Relaxed structures from a DFT study of these cases:
- P on Si's site with added H near the interface of SiO2 on Si(001)
- P on Si's site near the interface of SiO2 on Si(001)

They can include metastable forms and reference structures, such as a clean host or a free molecule. Learned potentials proposed many of the starting structures, and made any amorphous part.

A periodic cell (H7O86PSi165, charge +1, net moment 1 μB), relaxed in r2SCAN:
259
Lattice="12.1738 0 0 0 12.1738 0 -0.3008 0.1299 29.8115" pbc="T T T"
O 5.982 6.044 0.091
Si 9.379 11.23 0.095
O 3.822 1.368 0.215
Si 2.479 8.931 0.394
Si 2.27 0.906 0.529
O 10.439 10.069 0.461
Si 4.493 5.533 0.628
Si 11.745 7.652 0.615
Si 7.136 10.542 0.609
Si 5.302 1.905 0.689
Si 11.918 3.889 0.721
Si 7.47 6.593 0.651
Si 9.57 3.263 0.88
O 9.893 0.276 1.015
Si 2.335 10.96 1.67
Si 3.535 7.322 1.821
Si 6.136 0.058 1.901
Si 1.126 2.417 1.941
Si 7.211 8.561 1.91
Si 10.921 9.405 1.903
Si 8.424 4.946 2.022
Si 12.115 5.847 1.973
Si 4.832 3.72 2.064
Si 9.672 1.375 2.208
Si 4.2 11.532 3.116
Si 5.345 7.987 3.238
Si 0.526 10.386 3.15
Si 2.929 3.122 3.307
Si 1.777 6.62 3.251
Si 9.047 9.055 3.302
Si 7.815 0.669 3.424
Si 11.593 1.762 3.438
Si 6.656 4.267 3.402
Si 10.257 5.535 3.372
Si 3.583 1.192 4.523
Si 1.131 8.521 4.544
Si 6.011 6.156 4.646
Si 4.764 9.786 4.617
Si 8.438 10.918 4.63
Si 10.886 3.66 4.678
Si 2.374 4.901 4.718
Si 9.659 7.319 4.75
Si -0.036 12.082 4.699
Si 7.215 2.466 4.783
Si 1.825 0.559 5.961
Si 5.34 1.82 6.014
Si 0.523 4.28 6.037
Si 4.21 5.515 6.035
Si 11.52 7.935 6.024
Si 2.942 9.136 5.961
Si 6.603 10.354 6.002
Si 10.262 11.493 5.992
Si 9.083 3.055 6.071
Si 7.821 6.72 6.07
Si 9.646 1.155 7.323
Si 1.214 2.409 7.289
Si 4.776 3.664 7.378
Si 8.432 4.871 7.432
Si -0.059 6.098 7.41
Si 3.577 7.342 7.372
Si 7.206 8.551 7.41
Si 10.883 9.731 7.413
Si 2.376 10.944 7.371
Si 5.996 12.186 7.375
Si 11.608 1.534 8.498
Si 7.832 0.641 8.733
Si 2.957 3.055 8.738
Si 1.765 6.716 8.747
Si 0.553 10.338 8.742
Si 4.182 11.566 8.745
Si 6.585 4.284 8.764
Si 10.235 5.612 8.78
Si 5.386 7.942 8.77
Si 9.031 9.175 8.769
H 11.171 2.818 9.45
Si 3.584 1.242 10.092
Si 7.251 2.481 10.101
Si 2.347 4.883 10.096
Si 5.961 6.101 10.143
Si 1.133 8.522 10.102
Si 4.785 9.768 10.123
Si 8.428 11.015 10.111
Si -0.038 12.147 10.121
Si 9.603 7.372 10.175
P 10.767 4.077 10.403
Si 1.758 0.673 11.477
Si 5.409 1.865 11.456
Si 4.136 5.5 11.534
Si 7.779 6.705 11.532
Si 11.473 7.961 11.475
Si 2.945 9.149 11.453
Si 6.603 10.413 11.473
Si 10.259 11.646 11.451
Si 9.005 3.17 11.554
Si 0.57 4.365 11.553
Si 5.994 0.067 12.839
Si 9.703 1.323 12.826
Si 7.172 8.576 12.815
Si 10.827 9.8 12.787
Si 2.33 10.977 12.781
Si 1.159 2.487 12.894
Si 4.8 3.655 12.859
Si -0.046 6.178 12.88
Si 3.52 7.365 12.873
Si 8.404 4.928 12.99
Si 8.985 9.222 14.136
Si 0.497 10.349 14.108
Si 4.135 11.574 14.146
Si 7.827 0.783 14.16
Si 11.491 1.925 14.243
Si 10.343 5.542 14.234
Si 5.359 7.999 14.19
Si 3.035 3.038 14.289
Si 6.541 4.253 14.325
Si 1.742 6.74 14.302
Si 8.369 11.1 15.442
Si -0.105 12.171 15.44
Si 5.954 6.193 15.531
Si 9.707 7.437 15.473
Si 3.579 1.126 15.636
Si 2.5 4.912 15.625
Si 1.041 8.587 15.6
Si 4.762 9.806 15.572
Si 10.921 3.734 15.668
Si 7.143 2.411 15.767
Si 7.93 6.612 16.683
Si 10.269 11.47 16.746
Si 1.768 0.139 16.828
Si 6.438 10.95 16.788
Si 8.883 3.57 16.912
Si 11.237 8.495 16.928
Si 2.823 9.391 16.857
Si 5.529 1.068 17.012
Si 0.682 4.353 16.957
O 8.284 5.081 17.142
Si 4.288 5.597 17.056
O 10.715 9.991 17.29
O 2.326 10.865 17.355
O 0.395 5.822 17.598
H 4.786 4.37 17.748
H 10.021 0.196 17.902
O 7.838 7.636 17.945
O 1.24 0.816 18.207
O 1.045 3.4 18.231
O 3.051 8.454 18.194
O 6.898 10.178 18.175
O 9.232 3.117 18.445
O 11.336 7.87 18.43
Si 4.128 7.332 18.689
Si 7.021 8.701 18.838
Si 11.712 6.365 18.86
O 10.378 5.478 18.987
O 5.522 8.112 18.971
Si 1.582 2.128 19.073
Si 4.605 1.361 19.22
O 3.196 2.207 19.245
Si 9.675 4.165 19.615
O 4.329 12.031 19.803
O 5.625 2.152 20.196
O 0.434 6.336 20.181
O 3.709 6.743 20.162
O 7.819 8.838 20.228
O 8.4 4.662 20.441
O 0.795 2.003 20.477
O 10.771 3.437 20.512
H 2.14 11.008 20.585
O 6.061 5.731 20.798
O 10.594 0.889 21.136
O 8.005 1.489 21.068
H 2.411 7.98 21.136
O 8.721 11.162 21.13
Si 3.467 11.396 21.055
Si 11.539 2.213 21.205
Si 4.705 6.37 21.413
Si 6.558 2.042 21.517
Si 7.264 4.941 21.532
Si 9.113 0.46 21.648
Si 8.124 9.72 21.553
Si 0.541 6.938 21.677
O 4.219 10.107 21.681
O 1.71 8.044 21.792
O 6.73 3.531 22.127
O 11.311 7.631 22.056
O 3.351 0.362 22.201
O 5.079 7.714 22.213
O 4.001 5.256 22.342
O 6.729 9.847 22.347
O 9.205 9.045 22.524
O 5.869 1.079 22.632
O 0.785 5.663 22.643
Si 5.243 9.275 22.604
O 11.772 2.656 22.741
O 7.772 5.859 22.766
Si 4.343 1.141 23.207
O 3.907 2.69 23.163
O 9.961 4.575 23.204
Si 10.394 8.234 23.227
O 9.024 0.558 23.262
Si 3.876 4.232 23.591
Si 10.991 3.519 23.868
Si 8.949 5.657 23.86
O 9.734 7.042 24.114
Si 1.076 5.302 24.183
O 11.302 9.141 24.223
O 4.978 9.435 24.202
O 2.453 4.488 24.3
O 11.292 0.238 24.458
Si 9.844 0.941 24.592
O 4.251 0.452 24.677
O 5.044 4.505 24.686
O 10.092 2.527 24.769
O -0.101 4.335 24.75
O 1.15 6.667 25.027
O 1.7 11.993 24.955
O 4.809 7.047 25.131
O 8.374 5.105 25.257
Si 5.438 8.501 25.45
O 7.066 8.482 25.594
Si 0.222 12.156 25.598
Si 11.187 9.375 25.831
Si 3.09 12.272 25.752
O 9.052 0.437 25.885
Si 4.946 5.616 25.862
O 9.593 9.424 26.088
O -0.24 10.75 26.296
Si 1.122 7.373 26.477
O 2.267 8.517 26.504
O 0.315 1.316 26.559
O 11.869 8.134 26.639
Si 8.079 9.25 26.608
O 2.914 1.39 26.727
Si 7.745 5.058 26.735
O 3.316 11.001 26.722
O 3.675 5.253 26.771
O 6.279 5.734 26.759
O 7.457 10.733 26.818
O 4.829 8.968 26.881
O 7.457 3.533 27.173
Si 3.333 9.475 27.248
Si 8.277 12.081 27.174
Si 1.559 1.923 27.446
O 1.748 3.543 27.611
O 1.381 6.203 27.591
O 8.74 5.847 27.75
O 7.264 1.013 27.759
Si 2.472 5.001 27.807
O 8.182 8.451 28.01
O 9.333 11.723 28.348
Si 7.284 2.498 28.39
Si 8.75 7.129 28.772
O 3.035 9.376 28.842
O 1.276 1.203 28.877
H -0.152 4.26 29.126
O 5.895 2.604 29.236
H 6.041 10.458 29.183
O 8.563 2.774 29.339
O 3.152 5.141 29.277
O 10.279 7.393 29.312
O 0.686 8.432 29.807

A periodic cell (H7O86PSi165, charge +1, net moment 1 μB), relaxed in r2SCAN:
259
Lattice="12.1738 0 0 0 12.1738 0 -0.3008 0.1299 29.8115" pbc="T T T"
O 5.972 6.087 0.104
Si 9.358 11.27 0.101
O 3.813 1.41 0.207
Si 2.459 8.967 0.389
Si 2.263 0.946 0.525
O 10.409 10.098 0.46
Si 4.483 5.566 0.632
Si 11.726 7.697 0.622
Si 7.11 10.591 0.616
Si 5.29 1.942 0.693
Si 11.908 3.928 0.719
Si 7.462 6.635 0.662
Si 9.561 3.296 0.88
O 9.887 0.306 1.025
Si 2.326 11.007 1.663
Si 3.509 7.357 1.806
Si 6.111 0.1 1.923
Si 1.116 2.455 1.938
Si 7.2 8.614 1.918
Si 10.904 9.457 1.907
Si 8.413 4.979 2.023
Si 12.103 5.887 1.972
Si 4.822 3.752 2.07
Si 9.663 1.411 2.213
Si 0.516 10.455 3.137
Si 4.165 11.584 3.143
Si 5.31 8.04 3.212
Si 2.915 3.16 3.31
Si 1.763 6.66 3.251
Si 9.036 9.129 3.317
Si 7.803 0.711 3.429
Si 11.584 1.807 3.441
Si 6.644 4.304 3.405
Si 10.245 5.578 3.371
Si 1.134 8.593 4.504
Si 3.536 1.244 4.566
Si 5.963 6.21 4.604
Si 4.747 9.824 4.618
Si 10.873 3.703 4.679
Si 2.359 4.935 4.72
Si 9.645 7.373 4.734
Si 8.443 10.992 4.674
Si -0.047 12.136 4.714
Si 7.204 2.5 4.787
Si 1.767 0.627 6.029
Si 5.33 1.851 6.018
Si 0.507 4.327 6.042
Si 4.198 5.546 6.032
Si 7.762 6.789 6.003
Si 11.525 8.037 5.963
Si 2.927 9.173 5.963
Si 6.588 10.391 6.002
Si 9.069 3.102 6.071
Si 10.27 11.596 6.053
Si 8.359 4.951 7.336
Si -0.052 6.212 7.319
Si 5.979 0.036 7.375
Si 9.659 1.269 7.418
Si 1.143 2.488 7.387
Si 4.779 3.691 7.377
Si 3.558 7.365 7.374
Si 7.19 8.583 7.401
Si 10.877 9.782 7.412
Si 2.36 10.976 7.382
Si 10.15 5.851 8.501
Si 7.814 0.651 8.734
Si 2.974 3.069 8.745
Si 1.742 6.725 8.747
Si 11.532 1.768 8.775
Si 6.599 4.298 8.758
Si 5.38 7.948 8.764
Si 9.023 9.202 8.757
Si 0.544 10.365 8.754
Si 4.177 11.572 8.751
H 10.639 4.575 9.45
Si 3.587 1.241 10.102
Si 7.257 2.477 10.098
Si 2.354 4.88 10.098
Si 5.963 6.099 10.133
Si 9.599 7.387 10.14
Si 1.13 8.534 10.103
Si 4.785 9.766 10.124
Si 8.426 11.026 10.11
Si -0.041 12.16 10.157
P 11.035 3.319 10.397
Si 1.781 0.635 11.504
Si 5.423 1.844 11.459
Si 9.065 3.023 11.544
Si 4.15 5.478 11.531
Si 7.801 6.671 11.503
Si 11.479 7.908 11.454
Si 2.955 9.122 11.454
Si 6.613 10.387 11.471
Si 10.265 11.592 11.474
Si 0.632 4.21 11.56
Si -0.054 6.076 12.813
Si 7.19 8.536 12.801
Si 10.835 9.735 12.79
Si 2.346 10.935 12.795
Si 6.004 12.209 12.843
Si 9.696 1.228 12.886
Si 4.815 3.624 12.862
Si 8.472 4.867 12.92
Si 3.533 7.332 12.866
Si 1.229 2.419 12.962
Si 8.992 9.172 14.14
Si 0.504 10.304 14.109
Si 7.825 0.71 14.2
Si 10.362 5.491 14.217
Si 5.378 7.96 14.18
Si 4.154 11.533 14.154
Si 11.51 1.877 14.258
Si 3.088 2.982 14.333
Si 6.596 4.204 14.282
Si 1.738 6.664 14.252
Si 5.991 6.145 15.499
Si 9.726 7.383 15.46
Si 8.373 11.031 15.471
Si -0.09 12.124 15.455
Si 2.515 4.869 15.619
Si 1.053 8.515 15.568
Si 4.787 9.762 15.572
Si 3.612 1.07 15.666
Si 10.931 3.694 15.667
Si 7.159 2.372 15.768
Si 7.95 6.572 16.676
Si 1.788 0.076 16.842
Si 2.838 9.32 16.832
Si 6.448 10.905 16.815
Si 10.285 11.416 16.755
Si 8.893 3.533 16.915
Si 11.261 8.439 16.911
Si 5.557 1.031 17.033
Si 0.695 4.306 16.95
Si 4.321 5.548 17.03
O 8.289 5.042 17.146
O 10.743 9.934 17.278
O 2.324 10.784 17.338
O 0.428 5.767 17.616
H 4.808 4.311 17.712
H 10.037 0.13 17.921
O 7.856 7.609 17.929
O 1.282 0.738 18.237
O 1.041 3.321 18.202
O 3.072 8.385 18.167
O 6.895 10.141 18.207
O 9.235 3.08 18.45
O 11.36 7.821 18.416
Si 4.153 7.273 18.674
Si 7.037 8.654 18.845
Si 11.726 6.32 18.86
O 10.387 5.438 18.973
O 5.543 8.055 18.973
Si 1.595 2.077 19.073
Si 4.618 1.347 19.23
O 3.206 2.19 19.246
Si 9.681 4.134 19.614
O 4.336 12.018 19.809
O 3.719 6.693 20.146
O 5.628 2.145 20.212
O 0.425 6.299 20.196
O 7.844 8.79 20.231
O 8.412 4.643 20.443
O 0.801 1.97 20.477
O 10.778 3.409 20.51
H 2.138 11.012 20.59
O 6.072 5.708 20.806
O 10.599 0.864 21.142
O 8.01 1.469 21.068
H 2.419 7.941 21.106
O 8.719 11.14 21.116
Si 3.468 11.388 21.058
Si 11.546 2.187 21.206
Si 4.71 6.345 21.409
Si 6.568 2.03 21.527
Si 7.28 4.926 21.539
Si 8.131 9.695 21.546
Si 9.114 0.434 21.645
Si 0.546 6.924 21.68
O 4.215 10.092 21.673
O 1.727 8.019 21.771
O 6.752 3.516 22.14
O 11.329 7.64 22.062
O 3.362 0.352 22.206
O 5.071 7.698 22.2
O 4.005 5.239 22.345
O 6.728 9.822 22.326
O 9.211 9.041 22.53
O 5.877 1.071 22.644
Si 5.24 9.258 22.591
O 11.78 2.643 22.739
O 0.785 5.657 22.657
O 7.787 5.852 22.767
Si 4.35 1.134 23.214
O 3.911 2.682 23.176
O 9.976 4.578 23.203
Si 10.406 8.237 23.233
O 9.02 0.526 23.259
Si 3.878 4.225 23.601
Si 10.997 3.51 23.862
Si 8.963 5.657 23.863
O 9.749 7.041 24.117
Si 1.076 5.293 24.196
O 11.303 9.151 24.23
O 4.977 9.433 24.187
O 2.457 4.486 24.311
O 11.286 0.236 24.461
Si 9.835 0.933 24.585
O 4.253 0.449 24.685
O 10.079 2.522 24.748
O 5.046 4.507 24.695
O -0.096 4.314 24.755
O 1.138 6.659 25.04
O 1.695 12.004 24.956
O 4.809 7.053 25.125
O 8.388 5.115 25.264
Si 5.434 8.51 25.444
O 7.062 8.5 25.593
Si 0.217 12.166 25.601
Si 11.183 9.387 25.838
Si 3.084 12.283 25.755
O 9.041 0.449 25.883
Si 4.947 5.626 25.863
O 9.587 9.441 26.091
O -0.241 10.76 26.304
Si 1.114 7.382 26.482
O 2.258 8.528 26.497
O 0.309 1.331 26.554
O 11.861 8.143 26.645
Si 8.071 9.271 26.607
O 2.908 1.405 26.724
Si 7.748 5.079 26.738
O 3.306 11.014 26.727
O 3.675 5.272 26.775
O 6.282 5.754 26.756
O 7.446 10.753 26.819
O 4.817 8.979 26.872
O 7.457 3.556 27.178
Si 3.322 9.486 27.243
Si 8.261 12.104 27.174
Si 1.553 1.943 27.44
O 1.745 3.563 27.605
O 1.381 6.222 27.605
O 7.248 1.038 27.754
Si 2.472 5.018 27.81
O 8.734 5.873 27.759
O 8.167 8.476 28.012
Si 7.278 2.521 28.393
O 9.316 11.758 28.353
Si 8.736 7.158 28.778
O 3.02 9.393 28.836
O 1.265 1.232 28.874
H -0.161 4.298 29.123
O 5.891 2.632 29.242
H 6.014 10.51 29.19
O 8.556 2.792 29.343
O 3.154 5.153 29.28
O 10.263 7.43 29.32
O 0.66 8.482 29.805

A periodic cell (H7O86PSi165, charge +2), relaxed in r2SCAN:
259
Lattice="12.1738 0 0 0 12.1738 0 -0.3008 0.1299 29.8115" pbc="T T T"
O 0.985 8.312 -0.002
O 5.981 6.059 0.099
Si 9.376 11.236 0.089
O 3.822 1.374 0.216
Si 2.48 8.937 0.385
Si 2.269 0.914 0.519
O 10.426 10.065 0.458
Si 4.491 5.541 0.621
Si 7.474 6.604 0.647
Si 11.744 7.657 0.606
Si 7.131 10.55 0.605
Si 5.301 1.913 0.682
Si 11.916 3.896 0.712
Si 9.568 3.267 0.871
O 9.896 0.269 1.025
Si 2.336 10.969 1.663
Si 3.534 7.329 1.818
Si 6.13 0.066 1.899
Si 1.124 2.424 1.933
Si 7.213 8.575 1.912
Si 10.916 9.41 1.897
Si 8.422 4.951 2.015
Si 12.116 5.853 1.969
Si 4.832 3.727 2.061
Si 9.669 1.38 2.203
Si 0.526 10.389 3.136
Si 4.193 11.539 3.117
Si 1.776 6.627 3.245
Si 5.344 7.995 3.231
Si 2.925 3.133 3.299
Si 9.051 9.069 3.307
Si 7.809 0.68 3.419
Si 11.591 1.772 3.43
Si 6.655 4.276 3.397
Si 10.255 5.544 3.361
Si 3.577 1.208 4.526
Si 1.131 8.53 4.537
Si 6.006 6.164 4.64
Si 4.764 9.793 4.612
Si 8.434 10.939 4.639
Si 10.883 3.669 4.668
Si 2.376 4.909 4.713
Si 9.657 7.324 4.745
Si -0.037 12.088 4.685
Si 7.209 2.473 4.777
Si 1.814 0.549 5.959
Si 5.339 1.826 6.014
Si 0.517 4.294 6.024
Si 4.209 5.521 6.032
Si 11.521 7.939 6.013
Si 2.945 9.139 5.954
Si 6.6 10.356 6.004
Si 10.279 11.493 5.993
Si 9.079 3.07 6.057
Si 7.818 6.725 6.062
Si 9.625 1.175 7.33
Si 1.217 2.436 7.293
Si 4.776 3.67 7.374
Si 8.42 4.874 7.425
Si -0.053 6.109 7.405
Si 3.578 7.348 7.37
Si 7.204 8.55 7.408
Si 10.879 9.727 7.412
Si 2.383 10.946 7.371
Si 5.989 12.187 7.371
Si 11.637 1.445 8.439
Si 7.821 0.627 8.742
Si 2.966 3.062 8.746
Si 1.764 6.735 8.745
Si 0.551 10.349 8.726
Si 4.183 11.568 8.749
Si 6.581 4.284 8.765
Si 10.235 5.607 8.759
Si 5.386 7.943 8.77
Si 9.032 9.159 8.767
H 11.136 2.843 9.506
Si 3.587 1.244 10.096
Si 7.241 2.476 10.098
Si 2.353 4.898 10.093
Si 5.96 6.1 10.143
Si 1.129 8.538 10.113
Si 4.784 9.767 10.125
Si 8.425 10.996 10.113
Si 9.605 7.356 10.183
Si -0.042 12.154 10.154
P 10.788 4.002 10.35
Si 1.772 0.673 11.491
Si 5.408 1.86 11.463
Si 4.141 5.498 11.539
Si 7.776 6.702 11.535
Si 11.471 7.961 11.479
Si 2.948 9.15 11.459
Si 6.6 10.407 11.479
Si 10.243 11.635 11.463
Si 8.995 3.146 11.557
Si 0.588 4.351 11.553
Si 5.994 0.061 12.844
Si 9.704 1.314 12.84
Si 7.171 8.572 12.82
Si 10.825 9.794 12.798
Si 2.331 10.971 12.792
Si 1.163 2.479 12.91
Si 4.801 3.65 12.864
Si -0.054 6.168 12.873
Si 3.52 7.36 12.874
Si 8.411 4.927 12.986
Si 8.981 9.218 14.143
Si 0.496 10.344 14.115
Si 7.824 0.776 14.169
Si 10.343 5.536 14.239
Si 5.358 7.994 14.194
Si 4.138 11.57 14.153
Si 11.491 1.921 14.254
Si 3.041 3.03 14.299
Si 6.548 4.243 14.324
Si 1.741 6.724 14.297
Si -0.105 12.166 15.448
Si 5.957 6.187 15.529
Si 9.707 7.432 15.475
Si 8.368 11.094 15.45
Si 3.583 1.118 15.645
Si 2.502 4.904 15.63
Si 1.039 8.573 15.596
Si 4.764 9.801 15.576
Si 10.92 3.732 15.675
Si 7.144 2.405 15.774
Si 7.93 6.609 16.686
Si 1.77 0.13 16.836
Si 6.437 10.948 16.797
Si 10.269 11.465 16.754
Si 8.883 3.566 16.921
Si 11.239 8.487 16.93
Si 2.824 9.377 16.855
Si 5.531 1.066 17.022
Si 0.683 4.348 16.964
O 8.281 5.077 17.138
Si 4.294 5.587 17.058
O 10.719 9.983 17.284
O 2.32 10.849 17.346
O 0.402 5.819 17.6
H 4.791 4.352 17.735
H 10.021 0.189 17.911
O 7.841 7.639 17.94
O 1.247 0.805 18.214
O 1.04 3.386 18.227
O 3.051 8.436 18.185
O 6.899 10.177 18.177
O 9.233 3.113 18.448
O 11.338 7.862 18.429
Si 4.131 7.323 18.693
Si 7.024 8.698 18.843
Si 11.716 6.359 18.865
O 10.383 5.468 18.979
O 5.524 8.108 18.96
Si 1.583 2.121 19.08
Si 4.604 1.362 19.232
O 3.197 2.21 19.241
Si 9.679 4.161 19.621
O 4.323 12.029 19.801
O 5.626 2.153 20.201
O 0.436 6.334 20.185
O 3.712 6.736 20.162
O 7.822 8.834 20.229
O 8.404 4.663 20.44
O 0.798 1.997 20.482
O 10.778 3.433 20.511
H 2.137 11.009 20.589
O 6.064 5.729 20.798
O 10.595 0.886 21.134
O 8.007 1.489 21.064
H 2.416 7.98 21.143
O 8.72 11.161 21.125
Si 3.465 11.393 21.059
Si 11.54 2.209 21.211
Si 4.708 6.366 21.417
Si 6.563 2.043 21.521
Si 7.268 4.942 21.534
Si 9.113 0.457 21.646
Si 8.126 9.72 21.555
Si 0.544 6.938 21.682
O 4.219 10.103 21.677
O 1.712 8.043 21.797
O 6.736 3.531 22.129
O 11.313 7.633 22.055
O 3.357 0.361 22.201
O 5.08 7.713 22.211
O 4.004 5.254 22.345
O 6.729 9.846 22.344
O 9.208 9.047 22.525
O 5.873 1.079 22.635
O 0.786 5.662 22.646
Si 5.243 9.274 22.602
O 11.772 2.653 22.745
O 7.776 5.862 22.765
Si 4.347 1.141 23.209
O 3.909 2.689 23.165
O 9.965 4.578 23.203
Si 10.398 8.237 23.228
O 9.021 0.557 23.26
Si 3.877 4.23 23.595
Si 10.992 3.52 23.87
Si 8.954 5.661 23.859
O 9.738 7.045 24.115
Si 1.077 5.3 24.186
O 11.305 9.145 24.223
O 4.978 9.436 24.2
O 2.454 4.488 24.305
O 11.288 0.239 24.459
Si 9.841 0.943 24.589
O 4.253 0.452 24.679
O 5.045 4.505 24.69
O 10.088 2.529 24.768
O -0.099 4.332 24.753
O 1.149 6.666 25.031
O 1.699 11.999 24.954
O 4.811 7.049 25.132
O 8.378 5.11 25.256
Si 5.439 8.504 25.447
O 7.067 8.484 25.593
Si 0.22 12.16 25.595
Si 11.189 9.38 25.83
Si 3.09 12.277 25.751
O 9.045 0.443 25.882
Si 4.948 5.618 25.862
O 9.594 9.43 26.089
O -0.238 10.754 26.298
Si 1.12 7.377 26.476
O 2.266 8.52 26.505
O 0.312 1.321 26.556
O 11.868 8.139 26.642
Si 8.08 9.254 26.603
O 2.913 1.395 26.726
Si 7.746 5.059 26.73
O 3.313 11.008 26.726
O 3.677 5.259 26.776
O 6.28 5.735 26.763
O 7.455 10.734 26.824
O 4.829 8.973 26.879
O 7.46 3.533 27.169
Si 3.333 9.48 27.241
Si 8.272 12.084 27.169
Si 1.556 1.93 27.438
O 1.745 3.549 27.614
O 1.38 6.211 27.598
O 7.256 1.012 27.762
Si 2.47 5.007 27.803
O 8.739 5.843 27.755
O 8.183 8.454 28.008
O 9.331 11.735 28.348
Si 7.283 2.499 28.383
Si 8.75 7.132 28.762
O 3.038 9.381 28.84
O 1.272 1.213 28.874
H -0.149 4.265 29.119
O 5.896 2.613 29.237
H 6.027 10.458 29.186
O 8.56 2.771 29.337
O 3.15 5.144 29.279
O 10.279 7.393 29.311
